Ti-site Mn in Hf₂Nb₂TiC₅ (R3m, no. 160) (site fraction 1/4) was studied in GGA-PBEsol, where its average DOS within approximately ±0.4 eV of the Fermi level equals 0.297 states/eV per atom, its spin polarization around the Fermi energy equals -4.35 %, its total spin magnetic moment of the cell equals 1.8 Bohr magnetons and its largest single-site spin moment (m_max) equals 2.028 Bohr magnetons.

Within GGA-PBEsol, Mg₁₅Sc (P6̄m2, no. 187) is found to have an average DOS within approximately ±0.4 eV of the Fermi level of 0.500 states/eV per atom.

In the lab, In0.5Al0.5N (alloy, wurtzite, P63mc) shows an optical gap of 2.56 eV (film, sputtered on sapphire, degenerate n-type 10^20-10^21 cm-3, Burstein-Moss shifted). Within HSE, a neutral N self-interstitial in ordered In₀.₅Al₀.₅N (Pmn2₁, no. 31) (calculated in a cell of 32 atoms) is found to have a computed maximum bandgap in the neighbourhood of the Fermi energy of 1.483 eV, a computed energy gap between occupied and unoccupied states of 1.483 eV, a total spin magnetic moment of the cell of 1 Bohr magnetons and a largest single-site spin moment (m_max) of 0.425 Bohr magnetons.

Within HSE, the La₂Y₄Sn₃O₂ (101) surface (I4/mmm, no. 139) (4.6 Å thick layer) is found to have an electron work function of 2.68 eV.

Within r2SCAN+rVV10, the InGaWO₆ (100) surface (P4̄2₁m, no. 113) (7.0 Å thick layer) (remark: doubtful: the cells may differ in a second way, such as a distortion that only some of them made, so their differences needn't come from the stated change) is found to have a computed Eg^dir of 2.741 eV.

Within LAK, Ca₃Pt₄Ga₄ (I4̄2m, no. 121) is found to have an average DOS within approximately ±0.4 eV of the Fermi level of 0.299 states/eV per atom.

Within HSE, the Sc₂Sb (101) surface (P4/nmm, no. 129) (14.7 Å thick layer) (remark: doubtful: it includes the strain energy of another functional's geometry) is found to have a γ_surf of 1.53 J/m².

Within r²SCAN, Zr2Rh2In (P4/mbm) is found to have an atomic volume of 18.7 Å3/atom.

Within r2SCAN+rVV10, the (11-20) surface of CaLaNi4Ge2 (P-6m2) (10.2 Å film) is found to have an average DOS within approximately ±0.2 eV of the Fermi level of 0.647 states/eV per atom.

Within vdW-DF3-opt2, SnGe2 (Imma) is found to have an average DOS within approximately ±0.2 eV of the Fermi level of 0.099 states/eV per atom.

Within vdW-DF, Si-site Ag in FeB-type titanium monosilicide (site fraction 1/16) (remark: doubtful: it includes the strain energy of another functional's geometry) is found to have a substitution energy of 2.20 eV.

the GdNiAl (101̄0) surface (P6̄2m, no. 189) (5.9 Å thick layer) was studied in SevenNet-0 (machine-learned potential), where its γ_surf equals 1.15 J/m².